First-principles data

r²SCAN predicts that cubic Ca6Sn2NH(111) surface (space group #225) (remark: may be polar) has a surface energy of 0.82 J/m2.

r²SCAN+rVV10 predicts that Ag3O (space group P-31m) has a ratio of the second-greatest to the greatest of the three principal plasma energies of 0.77, a share of sunlight that a flat surface absorbs of 60 %, a transmittance of daylight through a film 10 nm thick of 34 %, a plasmonic quality −ε1/ε2 at 633 nm of 0.00, a reflectance at 633 nm of 39 % and a contrast of the reflectance between polarisations at 633 nm of 4 points.

r²SCAN predicts that rhombohedral MgAl2Zr6N9 (space group #160) has a formation energy of -1.75 eV/atom.

HSE06+D3 gives 4H-SnS2 (space group #186) a formation energy of -0.52 eV/atom. Measurements on SnS2 (hexagonal, P-3m1) find a formation enthalpy of -153.6 kJ/mol (298.15 K).